Simulation summary

We ran rev-vdW-DF2 on Al(CH3)2Cl on Al/Ni-terminated NiAl(110) + 2.4 dmap/nm² precoverage (1.64 nm² cell, dmap: 1-dimethylamino-2-propoxide) (remark: the layer has a lower arrangement that the search missed) and found that its d(Al_ads–Ni_surf), shortest is 2.48 angstrom, its nearest-neighbour distance from adsorbate Al to surface Al is 3.08 angstrom, its d(Cl_ads–Al_surf), shortest is 2.42 angstrom, its largest Al-C bond length inside the adsorbate is 2.02 angstrom and its Al-Cl bond length of the adsorbed species is 2.39 angstrom.